DFT results

r²SCAN gives monoclinic Pd₂Ni₃V₂ in C2/m, no. 12 an average volume per atom of 12 Å3/atom.

r²SCAN gives NaInF4 in P31 a m*_DOS (electrons) of 0.53 m0, an effective DOS N_c (T = 300 K) of 9.6e+18 cm⁻³, a spacing of the two lowest CBs of 1.78 eV, an effective hole mass for density of states calculations of 24 m0, a VB effective density of states at room temperature of 2.9e+21 cm⁻³ and an E(VB) − E(VB−1) of 0.00 eV.

r²SCAN predicts that hexagonal Hf₄C₂SbS in P6̄m2, no. 187 has a main component V_zz of the EFG tensor at S of 2.73 ×10²¹ V/m², a η of the EFG at S of 0.00, an absolute value of the nuclear quadrupole coupling constant of sulfur of 4.58 MHz and a highest pure quadrupole resonance frequency of sulfur of 2.29 MHz.

r²SCAN predicts that hexagonal Rb₂GeF₆ in P6₃mc, no. 186 has an E(VB) − E(VB−1) of 0.00 eV.

r²SCAN shifted to the HSE06 gap + SOC gives orthorhombic Pb₂Rb₃Br₃Cl₄ in Imm2, no. 44 a n_a(589 nm) of 2.40, a real part of the refractive index for E ∥ b at 589 nm of 2.04 and a n_c(589 nm) of 2.04.

r²SCAN gives tetragonal InHfSc in I4mm, no. 107 a CIE L* of 77, an a* (CIELAB colour) of 1, a CIELAB b* (+ yellow, − blue) of -1 and a CIELAB chroma C* of 1.

r²SCAN predicts that hexagonal GaV₄AsN₂ in P6̄m2, no. 187 has a ⟨q_Bader⟩(V) of 1.29 e, a ⟨q_Bader⟩(Ga) of -0.70 e, a ⟨q_Bader⟩(As) of -0.95 e and a ⟨q_Bader⟩(N) of -1.75 e.

r²SCAN+rVV10 shifted to the HSE06 gap predicts that Ba2CaSnSe4 in P2/m has a calculated blueshift of the absorption onset from the bandgap of 0.39 eV, a photon energy at which the direct absorption coefficient reaches 10 μm⁻¹ of 2.97 eV, a direct absorption coefficient at 589 nm of 0.00 per μm and a limiting efficiency of a 0.5-micrometre-thick solar cell based on the direct absorption spectrum of 10.3 %.

r²SCAN gives CaY2HfAs4 in P2/m a density of states at the Fermi level of 0.12 per eV per atom.

r²SCAN predicts that cubic Hg₄Ni in Im3̄m, no. 229 has an interband ε_2 at 0.5 eV of 24, an interband ε_2 at 0.75 eV of 41, an interband ε_2 at 1 eV of 63, an interband ε_2 at 1.25 eV of 64, an interband ε_2 at 1.5 eV of 31 and an interband ε_2 at 2 eV of 19.

r²SCAN+U gives orthorhombic PbCu₂Se₂O₆Br₂ in Cmcm, no. 63 a calculated direct band gap of 1.69 eV and a calculated energy gap including spin-orbit interaction of 1.52 eV.

r²SCAN gives orthorhombic Zn₂SiAs₃ in Imm2, no. 44 an interband ε_2 at 0.5 eV of 7.5, an interband ε_2 at 0.75 eV of 7.1, an interband ε_2 at 1 eV of 7.8, an interband ε_2 at 1.25 eV of 4.6, an interband ε_2 at 1.5 eV of 2.7 and an interband ε_2 at 2 eV of 2.0.

r²SCAN gives Zr2NiGe2 in C2/m a CIE L* of 75, an a* (CIELAB colour) of 2, a CIELAB b* (+ yellow, − blue) of 4 and a CIELAB chroma C* of 4.

r²SCAN+rVV10 predicts that triclinic C₈H₉BO₅ in P1̄, no. 2 has a H–O nearest-neighbor distance of 0.97 Å, a C–H nearest-neighbor distance of 1.08 Å, a C–O nearest-neighbor distance of 1.24 Å, a B–O nearest-neighbor distance of 1.35 Å and a NN C–C separation of 1.38 Å.

r²SCAN+rVV10 predicts that monoclinic PaLiCl₆ in C2/m, no. 12 has a Li–Cl nearest-neighbor distance of 2.54 Å and a Pa–Cl nearest-neighbor distance of 2.54 Å.

HSE predicts that cubic DyNaRb₂Cl₆ in Fm3̄m, no. 225 (remark: 4f levels left out) has a calculated direct band gap of 6.50 eV.

r²SCAN+rVV10 predicts that K3PaSn2Te6 in C2/m has a distance to the convex hull of 0.0 meV atom⁻¹, an atomisation energy per atom of 3.57 eV per atom, a density of 5.19 g/cm^3 and a spin-orbit-corrected formation energy per atom of -0.943 eV per atom.

r²SCAN gives tetragonal PtHfMg in P4/nmm, no. 129 an unscreened Drude plasma frequency ħω_p of 4.45 eV, a lowest of the three principal unscreened plasma energies of 3.33 eV, a ħω of the lowest plasmon of 13.68 eV, a plasmonic figure of merit −ε′/ε″ at 633 nm of 0.26, a solar absorptance of an opaque sample of 38 % and a luminous transmittance T_lum for a 10 nm thin film of 24 %.

r²SCAN gives orthorhombic Cu₅As₂ in Ibam, no. 72 a density of 8.26 g/cm^3. In the lab, Cu5As2 (koutekite) shows a density of 8.48 g/cm³ (directly measured).

r²SCAN+U gives triclinic V₃Ti₃Fe₂Li₄O₁₆ in P1, no. 1 a heat of formation of -2.6 eV per atom.

r²SCAN predicts that rhombohedral TlAlC₂O₆ in R3̄, no. 148 has a C–O nearest-neighbor distance of 1.28 Å, an Al–O nearest-neighbor distance of 1.90 Å and a Tl–O nearest-neighbor distance of 2.85 Å.

r²SCAN gives PtCu3Au in C2/c a n(Pt 5d) per atom summed over filled states of 9.3, a barycentre of the filled part of the Pt 5d band referenced to the Fermi energy of -2.98 eV, a n(Cu 3d) per atom summed over filled states of 9.8, a barycentre of the filled part of the Cu 3d band referenced to the Fermi energy of -2.52 eV, a n(Au 5d) per atom summed over filled states of 9.7 and a barycentre of the filled part of the Au 5d band referenced to the Fermi energy of -4.89 eV.

r²SCAN+rVV10 shifted to the HSE06 gap gives RbAgPtBr6 in P312 a calculated blueshift of the absorption onset from the bandgap of 0.10 eV, a photon energy at which the direct absorption coefficient reaches 10 μm⁻¹ of 2.31 eV, a direct absorption coefficient at 589 nm of 0.00 per μm and a limiting efficiency of a 0.5-micrometre-thick solar cell based on the direct absorption spectrum of 11.7 %.

r²SCAN gives orthorhombic Ga₆RhRuBa₂ in Immm, no. 71 a mean Ba Bader volume of 27.3 Å^3, a mean Ru Bader volume of 21.9 Å^3, a mean Rh Bader volume of 22.1 Å^3 and a mean Ga Bader volume of 20.9 Å^3.

r²SCAN gives tetragonal Ir₅Sc₃Si₂ in P4/mbm, no. 127 a CIE L* of 76, an a* (CIELAB colour) of 9, a CIELAB b* (+ yellow, − blue) of 5 and a CIELAB chroma C* of 10.

r²SCAN+rVV10 predicts that monoclinic Cd₅HgCl₁₂ in C2/m, no. 12 has a calculated energy band gap of 3.4 eV.

r²SCAN+rVV10 gives monoclinic Zn₃AsBr₃ in Pm, no. 6 a conduction-band effective mass of 0.23 m0.

r²SCAN+rVV10 predicts that tetragonal InZn₂AgTe₄ in I4̄2m, no. 121 has a main component V_zz of the EFG tensor at In of -2.57 ×10²¹ V/m², a η of the EFG at In of 0.00, an absolute value of the nuclear quadrupole coupling constant of indium of 47.9 MHz, a highest pure quadrupole resonance frequency of indium of 7.98 MHz, a main component V_zz of the EFG tensor at Te of -17.9 ×10²¹ V/m² and a η of the EFG at Te of 0.97.

r²SCAN predicts that Ni3Pd3Pt in R-3 has a logarithmic derivative of the magnetic moment with respect to volume of 0.27 and an incompressibility K of 193 GPa.

r²SCAN gives tetragonal Ga₅HfSc₄ in P4/mmm, no. 123 an intraband plasma frequency of 4.33 eV, a r.m.s. Fermi speed of 4.71 ×10⁵ m/s, a ρ_0λ product of 14.6 ×10⁻¹⁶ Ω m², a minimum plasma frequency of 3.32 eV, a maximum plasma frequency of 4.75 eV and a figure of merit ρλ along the optimal transport axis of 12.0 ×10⁻¹⁶ Ω m².

r²SCAN shifted to the HSE06 gap predicts that monoclinic PrDyO₄H₂ in Pm, no. 6 (remark: 4f levels left out) has a photon energy at which the direct absorption coefficient reaches 1 μm⁻¹ of 5.85 eV, a calculated blueshift of the absorption onset from the bandgap of 0.49 eV, a photon energy at which the direct absorption coefficient reaches 10 μm⁻¹ of 6.23 eV, a direct absorption coefficient at 589 nm of 0.00 per μm and a limiting efficiency of a 0.5-micrometre-thick solar cell based on the direct absorption spectrum of 0.0 %.

HSE predicts that monoclinic ThAlRbS₄ in P2₁/m, no. 11 has a calculated direct band gap of 3.36 eV, a calculated energy gap including spin-orbit interaction of 3.11 eV and a calculated E_g^dir (with SOC) of 3.36 eV.